DFT results

Q: What does HSE06 give for thortveitite-type Mn2P2O7 in C2/m (-0.5% biaxial strain in the (100) plane)?
A: The maximum site-projected spin moment is 4.595 Bohr magnetons.

Task: estimate the GFN1-xTB (tight binding) result for monoclinic CSi7 in Pm (uniaxial strain ε = -4.5% along [100]).
Answer: average volume per atom 18 Å³ per atom

Q: What does LAK give for orthorhombic TiRu3O8 in Immm (+1.6% biaxial strain in (001), no Poisson relaxation)?
A: The calculated Eg is 0.0 eV.

Task: estimate the PBEsol result for orthorhombic Pb3ZrSn2O9 in Pmm2.
Answer: a 4.096 Å, lattice parameter b 12.24 Å, lattice parameter c 4.174 Å, crystal density 8.684 g/cc and average nearest-neighbour interatomic distance 2.130 Å